According to LDA, SnSi4C5 [R3m] (+3% biaxial strain in the (0001) plane, other dimensions held) has a computed electronic band gap of 1.22 eV.
At the PBE level, HfZr3O8 [P-4m2, No. 115] (biaxial ε∥ = +2.25%, (001) plane) shows a volume per atom of 11.8 A^3/atom.
According to MACE-MPA-0 (machine-learned potential), Ta3W3N4 [P4mm] (remark: without LO-TO splitting) has a highest phonon wavenumber at q = 0 (without LO–TO splitting) of 445 1/cm.
According to PET-OMAD-S (machine-learned potential), ZnCdSe2 [P-4m2, No. 115] has a relative total energy (P3m1 phase taken as zero) of -13.20 meV/atom.
At the PBE level, SnSi2O6 [C2, No. 5] (uniaxial strain ε = +2% along [100]) shows a computed electronic band gap of 3.56 eV.
At the PBE level, AlGa5P3As3 [Pm, No. 6] (biaxial ε∥ = +2.4%, (010) plane) shows a computed lowest direct band-gap energy E_dir of 0.524 eV.
At the r2SCAN level, C40 TaGe2 (uniaxial strain ε = +3% along [0001]) shows a computed electronic band gap of 0.00 eV. In experiments on unstrained TaGe2 (C40, P6222), the band gap is 0 eV (a metal, no gap).
At the PET-OMat-S (machine-learned potential) level, Sn2Au3Ni3 [Pm, No. 6] shows a Voigt–Reuss–Hill shear modulus of 23.09 GPa, an aggregate Young's modulus Y (VRH) of 64.94 GPa, a ν (Hill average) of 0.406, a polycrystalline longitudinal sound velocity of 3.381 km/s, a polycrystalline shear wave velocity of 1.342 km/s and a Debye temperature (elastic) of 178.7 K.